C2HAgN4O2 in P2_1/c, monoclinic; r²SCAN+rVV10; interlayer distance in the bulk crystal: 3.34 Å; min. interlayer contact length: 2.24 Å
vanadium aluminum carbide MAX phase in P6_3/mmc, hexagonal, isolated Ag impurity; DFT (r2SCAN) (remark: it replaces Al); solution enthalpy at the solid solubility limit: 0.74 eV; volume change ΔV: 2.7 Å³ per solute atom
SVAP in P6_3/m, hexagonal, O vacancy defect, site 6h at 0.53 0.13 0.25; hybrid DFT (HSE06) (remark: further charges may be stable); trap level E_t − E_v (+2/+1): 3.48 eV; trap depth E_c − E_t (+2/+1): 2.18 eV; trap level E_t − E_v (+1/0): 4.03 eV; trap depth E_c − E_t (+1/0): 1.63 eV
copper barium tin sulfide in P3_121, trigonal, (0001) facet, half a layer of Ba termination above S; DFT (r2SCAN); perpendicular relaxation of the outermost barium atoms away from the slab's central plane: -0.36 Å
AgTe3 in Im-3m, (100) surface, ending in AgTe3 over AgTe3; r²SCAN+rVV10; directionally averaged tensile surface stress: 0.1 N/m
Mn5Cr3Ti4 in Amm2, orthorhombic, (100) facet, half a layer of Cr termination above Ti and 3 Mn; DFT (r2SCAN); WF: 3.31 eV
lithium orthoniobate in I-43m, cubic, N at the O position, site 8c at 0.11 0.11 0.11; r²SCAN with HSE06 band edges (remark: further charges may be stable); zero-phonon line for electron capture in charge state 0: 3.49 eV; reorganisation energy λ for electron capture by a centre of charge 0: 1.15 eV; average phonon energy ⟨ħω⟩ for electron trapping at a defect of charge 0: 64 meV; lower bound on the Huang–Rhys factor S for electron capture in charge state 0: 17.9; classical barrier for nonradiative electron capture in the 0 charge state: 1.19 eV; emission peak energy for radiative electron capture in charge state 0: 2.34 eV
SnTaO3 in C2, F on O's site, site 4c at 0.15 0.63 0.34; r²SCAN with HSE06 band edges (remark: further charges may be stable; Its formation energy is below zero at every Fermi level, so either the crystal takes up this defect in bulk, or a competing phase that would limit it isn't listed); trap level E_t − E_v (+1/0): 0.06 eV; trap depth E_c − E_t (+1/0): 0.00 eV